Calculated properties

Within HSE06 on r2SCAN+rVV10 geometries, a c-HfO$_{2}$ (100) slab in vacuum (Fm-3m, 4 cation layers) (bare) (remark: not checked against measurements) is found to have a bulk energy difference ΔE, parent phase minus monoclinic (P21/c) phase of 237.2 meV per cation.

Within LDA on r2SCAN+rVV10 geometries, a free-standing ZrO$_{2}$ slab (parent phase: tetragonal P42/nmc, orientation: (110), cation layers: 6) (indexed on a 3.6 × 3.6 × 5.2 Å cell, with 1 NH3 taken up on each face per 26 Å² cell) (remark: not checked against measurements) is found to have a bulk energy difference ΔE, parent phase minus monoclinic (P21/c) phase of 54.7 meV per cation.

a free-standing Hf$_{0.5}$Zr$_{0.5}$O$_{2}$ slab (parent phase: tetragonal P42/nmc, orientation: (101), cation layers: 2) (indexed on a 3.6 × 3.6 × 5.2 Å cell, Hf and Zr in alternate planes, with 4 × (O replaced by 2 F) on each face per 45 Å² cell) was studied in PBEsol on r2SCAN+rVV10 geometries (remark: not checked against measurements), where its bulk energy difference ΔE, parent phase minus monoclinic (P21/c) phase equals 106.6 meV per cation.